According to r²SCAN ΔSCF on r²SCAN+rVV10 geometries, a Mo atom (bonded to 6 C) of intact adsorbed Mo(CO)6 on pristine (001) facet of m-HfO2 (0.95 nm⁻² coverage) (remark: not checked against measurements; the surface is metastable, as it has a lower form; a bond of the surface opens; less sure for a transition metal in a compound) has a core-level Mo 3d5/2 binding-energy shift relative to Mo bonded to 6 C in gaseous hexacarbonylmolybdenum of -1.48 eV, an initial-state part of the Mo 3d5/2 shift (relative to Mo bonded to 6 C in gaseous hexacarbonylmolybdenum) of -0.43 eV and a final-state (screening) part of the Mo 3d5/2 shift (relative to Mo bonded to 6 C in gaseous hexacarbonylmolybdenum) of -1.05 eV.